First-principles data

crystal & space group & system & functional & remark & result \\
\hline
a-SiO2 slab with 4.1 surface OH per nm² & - & reaction O-H* + Si2Cl6 → O-SiCl3* + SiHCl3, 1.45 nm² periodic slab model & optB88-vdW//r²SCAN+rVV10 & not checked against measurements; one patch of a glass that a learned potential made; the slab has a lower form & reaction energy from the separated reactants to the adsorbed products -2.21 eV; reaction energy from the separated reactants to the separated products -1.38 eV; reaction energy between isolated reactants and isolated products, surface annealed -1.55 eV; E_des of the gaseous product 0.82 eV \\
splitting of the Si–Br bond in SiH(SiH3)2–Br (a cluster mimicking Si after halogen-based etching) on reaction with HF under aqueous conditions & - & 3 additional explicit water molecules, 1 M etchant, direct pathway without adduct formation & ωB97M-V/SMD//B3LYP-D4 & this method missed its lab check & complexation free energy at 25 °C (reactant complex minus separated reactants) 29.6 kJ mol⁻¹; Gibbs free energy change from the separated reactants to the product complex at 25 °C -17.1 kJ mol⁻¹ \\
zinc-blende GaAs & F-43m & As on Ga's site next to O on As's site, in its lowest form at each charge & DD-r²SCAN & - & (+/−) thermodynamic transition level above the valence band edge 1.20 eV; ∂(ε(+1/-1) − E_VBM)/∂P 6 meV/GPa; pressure coefficient of EC − ε(+1/-1) 107 meV/GPa \\
clean tungsten (110) surface & - & reaction Hf(NEtMe)4 → C12H31HfN4* + H* (by C-H scission; Hf(NEtMe)4 = tetrakis(ethylmethylamido)hafnium) at a full inhibitor layer of trimethoxy(propyl)silane (bound by Si(nPr)(OMe)3 → SiC5H13O2* + CH2O* + ½ H2; 2.0 per nm²), supercell area 1.48 nm², p_gas = 10 Pa & transition-state theory on optB88-vdW//r²SCAN+rVV10 & not checked against measurements; an unconfirmed saddle; the inhibitors move aside, over an unknown barrier; with estimated vibrations & Arrhenius activation energy for reaction from the adsorbed state (250 °C) 1.32 eV; log10(k/s⁻¹) from the adsorbed state at 250 °C -3.3; log10 of the probability of reaction per gas-surface collision at 250 °C -12.7 \\
Br atom loss from gaseous HfOBr to form HfO & - & - & r²SCAN-D4//ωB97X-D3(BJ) & not checked against measurements & bond dissociation energy at 0 K 4.12 eV \\
beta-Si3N4 & - & Sb_Si defect, charge state -1, off-site Sb (interstitial–vacancy-like), free-carrier scattering neglected, defect concentration 1×10²⁰ cm⁻³, directionally averaged & HSE06 (partly with r²SCAN force constants) + T-matrix and Boltzmann transport & the same calculation in r2SCAN missed its lab check on dopants that give free carriers; the defect's scattering is probably a little low; this method makes the pure crystal's conductivity far too high & phonon thermal conductivity at 300 K with defect-induced force-constant changes but no mass difference 95.3 W/m·K \\
amorphous In-Ga-Zn oxide (In:Ga:Zn = 1:2:1) & - & In atom (bonded to 5 O; 3.70 Å from the defect) at an O vacancy holding one H (charge +1; as H on metal; the missing O was bonded to 1 In, 2 Ga and 1 Zn; nearest metals Ga at 1.8 Å, Ga at 2.1 Å, In at 2.2 Å, Zn at 2.4 Å and Zn at 3.6 Å) & LAK on r²SCAN geometries & such values missed their lab check, which had only other elements; a learned potential made the glass & ¹¹⁵In C_Q 238 MHz \\
reaction CH3C(O)NCH2* + O* → CH3C(O)NCH* + OH* on the Cu(111) surface & - & - & harmonic transition-state theory on optB88-vdW//rev-vdW-DF2 & the same calculation in rev-vdW-DF2 missed its lab check on barriers & log10 of the site-normalized forward rate constant in s⁻¹ at unit coverages, 200 °C 3.6; log10 of the site-normalized forward rate constant in s⁻¹ at unit coverages, 300 °C 5.3; log10 of the site-normalized forward rate constant in s⁻¹ at unit coverages, 400 °C 6.6; log10(k_rev/s⁻¹) at 300 °C, per site at unit coverages 6.6 \\